First-principles data

Q: What does LAK with a full core hole on r2SCAN geometries give for an O atom (neighbours Ga at 1.86 Å (which has 5 O), Zn at 2.13 Å (5 O), In at 2.23 Å (6 O), In at 2.34 Å (6 O)) in amorphous InGaZnO4 (pristine, quenched model 6, 1 eV broadening, energies calibrated against the measured ZnO peak) (remark: such values missed their lab check; a learned potential made the glass)?
A: The O K-edge XANES onset energy at σ = 0.25 Mb is 532.04 eV, the normalized first moment of the O K-edge XAS spectrum over 528–548 eV is 538.54 eV, the O K-edge XANES peak energy (peak 1 of 3) is 534.1 eV, the O K-edge absorption peak energy (2nd of 3 peaks) is 540.4 eV and the O K-edge photoabsorption peak location (no. 3 of 3) is 544.6 eV.